DFT results

Calculations on Cd2LaRh [Cmcm] with PBEsol (remark: doubtful) yield an avg. NN distance rNN of 2.725 Å and a c of 8.705 Å.
Calculations on Ta2Cr3C2N3 [P3m1, trigonal] (-2.25% equibiaxial strain in (0001), other strain components zero) with r²SCAN yield an avg. NN distance rNN of 2.052 Å, a minimum distance from Ta to its nearest neighbors of 2.186 Å and a first-shell Ta bond distance (max.) of 2.223 Å.
With HSE06, we obtain for GaAl4P5 [I-4m2, tetragonal] (same cell size and shape as GaAl4As5) an avg. NN distance rNN of 2.457 Å and an average distance from the P site to its 4 nearest neighbors of 2.458 Å.
With PBEsol, we obtain for LiScPdNi [F-43m] (on the lattice of MgScPdNi) an avg. NN distance rNN of 2.724 Å and an average distance from the Li site to its 8 nearest neighbors of 2.724 Å.
Calculations on a 2D slab of As2Se3 (under an in-plane biaxial strain of -1.2%) with r²SCAN yield an avg. NN distance rNN of 2.461 Å, a geometric thickness (center to center of the outermost atoms) of 6.060 Å, a minimum distance from Se to its nearest neighbors of 2.411 Å and a first-shell Se bond distance (max.) of 2.919 Å.
With r²SCAN, we obtain for LaLuV2O8 [I-4m2, tetragonal] (-2.4% equibiaxial strain in (100), other strain components zero) an avg. NN distance rNN of 1.800 Å, a minimum distance from La to its nearest neighbors of 2.324 Å and a first-shell La bond distance (max.) of 2.511 Å.
With r²SCAN, we obtain for MgSc2Sn2 [P4/mbm, tetragonal] (same cell size and shape as MgSc2Ge2) an avg. NN distance rNN of 2.711 Å and an average distance from the Sn site to its 9 nearest neighbors of 2.813 Å.
Calculations on Sr2SeI2 [P-3m1, trigonal] (same cell size and shape as Sr2TeI2) with r²SCAN+D3(BJ) yield an avg. NN distance rNN of 3.258 Å and an average distance from the Se site to its 6 nearest neighbors of 3.237 Å.
With rev-vdW-DF2, we obtain for WMo2O8 [P-3m1, trigonal] (+3% equibiaxial strain in (001), other strain components zero) an avg. NN distance rNN of 1.808 Å, a minimum distance from W to its nearest neighbors of 1.965 Å and a first-shell W bond distance (max.) of 1.965 Å.
Calculations on Rb3KZn2Pb2 [Pm, monoclinic] (same cell size and shape as Rb3KCd2Pb2) with PBEsol yield an avg. NN distance rNN of 3.243 Å and an average distance from the Zn site to its 2 nearest neighbors of 2.681 Å.
With HSE06, we obtain for Rb2TiWN4 [I-4, tetragonal] (+2% equibiaxial strain in (001), other strain components zero) an avg. NN distance rNN of 2.210 Å, a minimum distance from W to its nearest neighbors of 1.856 Å and a first-shell W bond distance (max.) of 1.856 Å.
Calculations on AlB2-type VB2 [P6/mmm, hexagonal] (-2.4% equibiaxial strain in (0001), other strain components zero) with r²SCAN yield an avg. NN distance rNN of 1.876 Å, a minimum distance from B to its nearest neighbors of 1.683 Å and a first-shell B bond distance (max.) of 1.683 Å.